First-principles data

| Crystal | Case | Theory | Remark | Result |
|---|---|---|---|---|
| first intermediate in the aqueous cleavage of the Si-O bond of SiF3-OPO(OH)2 (a cluster model of phosphosilicate glass) by F⁻ | 3 further explicit waters, etchant at 1 mol/L, associative path; at this point: adduct | B3LYP-D4/C-PCM | - | Si–O_LG distance (LG: leaving group) 1.660 Å |
| second transition state in the aqueous cleavage of the Si-O bond of Si(OSiH3)2(NH2)-OSiH3 (a cluster model of silicon oxynitride) by water | 3 further explicit waters, in pure water, associative path; at this point: Si-O breaks and H transfer | B3LYP-D4/C-PCM | - | Si–O_LG distance (LG: leaving group) 2.658 Å; imaginary frequency (absolute value) 117 1/cm |
| the second intermediate in the aqueous cleavage of the Si-O bond of Si(OH)2F-OSiH3 (a cluster model of SiO2) by water (helped by acetic acid) | 3 further explicit waters, etchant at 1 mol/L, associative path; at this point: adduct | B3LYP-D4/C-PCM | - | Si–O_LG distance (LG: leaving group) 1.663 Å |
| intermediate species in Si–O bond rupture via F⁻ attack on Si(OH)$_3$-OSiH$_3$ (a molecular model of SiO$_2$) in aqueous medium | 4 further explicit waters, etchant at 1 mol/L, associative path; at this point: adduct | B3LYP-D4/C-PCM | - | Si–O_LG distance (LG: leaving group) 1.754 Å; Si–F distance to the incoming group 1.742 Å; bond angle between the newly attached and departing groups 179 degrees |
| third transition state for Si–O bond cleavage in Si(OH)$_3$-OSi(OH)$_3$ (SiO$_2$ cluster model) by HF in water | 3 further explicit waters, etchant at 1 mol/L, associative path; at this point: Si-O breaks | B3LYP-D4/C-PCM | - | Si–O_LG distance (LG: leaving group) 2.244 Å; imaginary frequency (absolute value) 137 1/cm |
| second TS of aqueous Si–O bond scission by the H$_3$PO$_4$/H$_3$O⁺ pair in Si(OSiH$_3$)$_2$F-OSiH$_3$ (a molecular model of SiO$_2$) | 3 further explicit waters, etchant at 1 mol/L, its parts already together, associative path; at this point: H transfer | B3LYP-D4/C-PCM | - | Si–O_LG distance (LG: leaving group) 1.850 Å; imaginary frequency (absolute value) 210 1/cm |
| first transition state in the aqueous cleavage of the Si-O bond of Si(OSiH3)2F-OSiH3 (a cluster model of SiO2) by HO2⁻ (keeping its O-O bond) | 3 further explicit waters, etchant at 1 mol/L, associative path; at this point: Si-O forms | B3LYP-D4/C-PCM | - | Si–O_LG distance (LG: leaving group) 1.616 Å; imaginary frequency (absolute value) 55 1/cm; forming Si–O bond distance 2.533 Å; bond angle between the attacking and departing groups 78 degrees |
| second transition state in the aqueous cleavage of the Si-O bond of Si(CH3)(OH)2-OSiH3 (a cluster model of a low-k organosilicate) by water (helped by H3PO4) | 3 further explicit waters, etchant at 1 mol/L, associative path; at this point: Si-O breaks and 2 H transfers | B3LYP-D4/C-PCM | - | Si–O_LG distance (LG: leaving group) 1.932 Å; imaginary frequency (absolute value) 534 1/cm |
| first transition state in the aqueous cleavage of the Si-O bond of Si(OH)2-O in the ring Si(OH)2O(SiH2O)4 (a cluster model of SiO2) by HF | 3 further explicit waters, etchant at 1 mol/L, associative path; at this point: Si-F forms and H transfer | B3LYP-D4/C-PCM | - | Si–O_LG distance (LG: leaving group) 1.675 Å; imaginary frequency (absolute value) 163 1/cm; forming Si–F bond distance 2.189 Å; bond angle between the attacking and departing groups 177 degrees |
| the second intermediate in the aqueous cleavage of the Si-O bond of Si(OH)F2-OSi(OH)3 (a cluster model of SiO2) by HF2⁻ | 3 further explicit waters, etchant at 1 mol/L, associative path; at this point: adduct | B3LYP-D4/C-PCM | - | Si–O_LG distance (LG: leaving group) 1.737 Å |
| first intermediate in the aqueous cleavage of the Si-O bond of SiF3-OAs(OH)2 (a cluster model of arsenic-doped oxide) by HF2⁻ | 3 further explicit waters, etchant at 1 mol/L, associative path; at this point: adduct | B3LYP-D4/C-PCM | - | Si–O_LG distance (LG: leaving group) 1.634 Å |
| first transition state for cleavage of the Si–O bond in the SiO$_2$ cluster model Si(OH)$_3$-OSi(OH)$_3$ by OH⁻ in aqueous solution | 1 further explicit water, etchant at 1 mol/L, associative path; at this point: Si-O forms | B3LYP-D4/C-PCM | - | Si–O_LG distance (LG: leaving group) 1.649 Å; imaginary frequency (absolute value) 223 1/cm; forming Si–O bond distance 2.314 Å; bond angle between the attacking and departing groups 83 degrees |
| first transition state in the aqueous cleavage of the Si-O bond of Si(OH)3-OAl(OH)3⁻ (a cluster model of a silicate of Al) by F⁻ | 3 further explicit waters, etchant at 1 mol/L, associative path; at this point: Si-F forms | B3LYP-D4/C-PCM | continuum solvation is poor at so high a charge | Si–O_LG distance (LG: leaving group) 1.618 Å; imaginary frequency (absolute value) 160 1/cm; forming Si–F bond distance 2.068 Å; bond angle between the attacking and departing groups 87 degrees |
| first transition state in the aqueous cleavage of the Si-O bond of Si(OSiH3)(OH)F-OSiH3 (a cluster model of SiO2) by acid hydrolysis with H3O⁺ | 3 further explicit waters, etchant at 1 mol/L, associative path; at this point: Si-O forms | B3LYP-D4/C-PCM | - | Si–O_LG distance (LG: leaving group) 1.623 Å; imaginary frequency (absolute value) 117 1/cm; forming Si–O bond distance 2.264 Å; bond angle between the attacking and departing groups 81 degrees |
| third transition state in the aqueous cleavage of the Si-O bond of Si(OH)3-OGa(OH)2(H2O) (a cluster model of a silicate of Ga) by water (helped by H3PO4) | 3 further explicit waters, etchant at 1 mol/L, associative path; at this point: 2 H transfers | B3LYP-D4/C-PCM | - | Si–O_LG distance (LG: leaving group) 1.745 Å; imaginary frequency (absolute value) 634 1/cm |
| first transition state for Si–O bond cleavage in Si(OH)$_3$-OSi(OH)$_3$ (SiO$_2$ cluster model) by HF in water | 3 further explicit waters, etchant at 1 mol/L, associative path; at this point: Si-F forms | B3LYP-D4/C-PCM | - | Si–O_LG distance (LG: leaving group) 1.638 Å; imaginary frequency (absolute value) 195 1/cm; forming Si–F bond distance 2.225 Å; bond angle between the attacking and departing groups 86 degrees |
| the first intermediate in the aqueous cleavage of the Si-O bond of Si(OH)2-O in the ring Si(OH)2O(SiH2O) (a cluster model of strained SiO2) by H3PO4 | 3 further explicit waters, etchant at 1 mol/L, associative path; at this point: adduct | B3LYP-D4/C-PCM | - | Si–O_LG distance (LG: leaving group) 1.821 Å |
| the first intermediate in the aqueous cleavage of the Si-O bond of Si(OSiH3)2(OH)-OSiH3 (a cluster model of SiO2) by HF with acetic acid | 3 further explicit waters, etchant at 1 mol/L, its parts already together, associative path; at this point: adduct | B3LYP-D4/C-PCM | - | Si–O_LG distance (LG: leaving group) 1.788 Å; Si–F distance to the incoming group 1.751 Å; bond angle between the newly attached and departing groups 178 degrees |
| first transition state in the aqueous cleavage of the Si-O bond of SiF3-OPO(OH)2 (a cluster model of phosphosilicate glass) by OH⁻ | 3 further explicit waters, etchant at 1 mol/L, associative path; at this point: Si-O forms and H transfer | B3LYP-D4/C-PCM | - | Si–O_LG distance (LG: leaving group) 1.606 Å; imaginary frequency (absolute value) 169 1/cm; forming Si–O bond distance 2.311 Å; bond angle between the attacking and departing groups 82 degrees |
| third transition state in the aqueous cleavage of the Si-O bond of Si(OH)2F-OSi(OH)3 (a cluster model of SiO2) by H3PO4 with H3O⁺ | 3 further explicit waters, etchant at 1 mol/L, its parts already together, associative path; at this point: Si-O breaks | B3LYP-D4/C-PCM | - | Si–O_LG distance (LG: leaving group) 2.245 Å; imaginary frequency (absolute value) 85 1/cm |
| third transition state in the aqueous cleavage of the Si-O bond of Si(OH)3-OTi(OH)3 (a cluster model of a silicate of Ti) by H3PO4 | 3 further explicit waters, etchant at 1 mol/L, associative path; at this point: Si-O breaks and H transfer | B3LYP-D4/C-PCM | - | Si–O_LG distance (LG: leaving group) 2.280 Å; imaginary frequency (absolute value) 141 1/cm |
| transition state of the gas-phase reaction CH3C(O)OH + SiH(OSiH3)3 → H2 + Si(OSiH3)3(OC(O)(CH3)) | singlet path; second reactant: a molecular model of a hydride; surface modeled: silica | ωB97X-D3(BJ) | - | forming Si–O bond length 1.82 Å; Mayer bond order of the incipient Si···O bond 0.72 |
| first transition state in the aqueous cleavage of the Si-O bond of Si(NH2)2(OH)-OSiH3 (a cluster model of silicon oxynitride) by HF | 3 further explicit waters, etchant at 1 mol/L, associative path; at this point: Si-O forms | B3LYP-D4/C-PCM | - | Si–O_LG distance (LG: leaving group) 1.626 Å; imaginary frequency (absolute value) 120 1/cm; forming Si–O bond distance 2.410 Å; bond angle between the attacking and departing groups 83 degrees |
| first transition state in the aqueous cleavage of the Si-O bond of Si(C3H7)(OH)2-OSiH3 (a cluster model of a low-k film or a silane's monolayer) by F⁻ | 3 further explicit waters, etchant at 1 mol/L, associative path; at this point: Si-F forms | B3LYP-D4/C-PCM | - | Si–O_LG distance (LG: leaving group) 1.676 Å; imaginary frequency (absolute value) 151 1/cm; forming Si–F bond distance 2.265 Å; bond angle between the attacking and departing groups 171 degrees |
| second transition state in the aqueous cleavage of the Si-O bond of Si(OH)3-OSO2OH (a cluster model of SiO2 in sulfuric acid) by water (helped by H3PO4) | 3 further explicit waters, etchant at 1 mol/L, associative path; at this point: Si-O breaks and H transfer | B3LYP-D4/C-PCM | - | Si–O_LG distance (LG: leaving group) 1.950 Å; imaginary frequency (absolute value) 442 1/cm |
| the transition state of the gas-phase reaction CH3CH2OH + cyclo[OSiH2OSiH2] → CH3CH2OSiH2OSiH2OH | singlet path; second reactant: a molecular model of a siloxane ring of two Si; surface modeled: silica | ωB97X-D3(BJ) | - | forming Si–O bond length 1.83 Å; Mayer bond order of the incipient Si···O bond 0.70 |
| IM2 (aqueous Si–O cleavage by OH⁻, SiF$_3$-OSi(OH)F$_2$ cluster model of SiO$_2$) | 3 further explicit waters, etchant at 1 mol/L, associative path; at this point: adduct | B3LYP-D4/C-PCM | - | Si–O_LG distance (LG: leaving group) 1.665 Å |
| first transition state in the aqueous cleavage of the Si-O bond of Si(OH)2F-OSiH3 (a cluster model of SiO2) by two HF | 3 further explicit waters, etchant at 1 mol/L, its parts already together, associative path; at this point: Si-F forms and 4 H transfers | B3LYP-D4/C-PCM | - | Si–O_LG distance (LG: leaving group) 1.630 Å; imaginary frequency (absolute value) 225 1/cm; forming Si–F bond distance 2.169 Å; bond angle between the attacking and departing groups 83 degrees |
| second transition state in the aqueous cleavage of the Si-O bond of Si(OH)2F-OSiH3 (a cluster model of SiO2) by water (helped by F⁻) | 3 further explicit waters, etchant at 1 mol/L, associative path; at this point: H transfer | B3LYP-D4/C-PCM | the vibrations don't confirm a saddle | Si–O_LG distance (LG: leaving group) 1.683 Å; imaginary frequency (absolute value) 19 1/cm |
| second intermediate in the aqueous cleavage of the Si-O bond of SiF3-OB(OH)2 (a cluster model of borosilicate glass) by HF2⁻ | 3 further explicit waters, etchant at 1 mol/L, associative path; at this point: adduct | B3LYP-D4/C-PCM | - | Si–O_LG distance (LG: leaving group) 1.723 Å |
| the first transition state in the aqueous cleavage of the Si-O bond of Si(OH)3-OSn(OH)3 (a cluster model of a silicate of Sn) by H3PO4 | 3 further explicit waters, etchant at 1 mol/L, associative path; at this point: Si-O forms | B3LYP-D4/C-PCM | - | Si–O_LG distance (LG: leaving group) 1.617 Å; imaginary frequency (absolute value) 142 1/cm; forming Si–O bond distance 2.231 Å; bond angle between the attacking and departing groups 85 degrees |
| third transition state in the aqueous cleavage of the Si-O bond of SiF3-OSi(OH)F2 (a cluster model of SiO2) by water | 3 further explicit waters, in pure water, associative path; at this point: Si-O breaks and H transfer | B3LYP-D4/C-PCM | - | Si–O_LG distance (LG: leaving group) 2.055 Å; imaginary frequency (absolute value) 86 1/cm |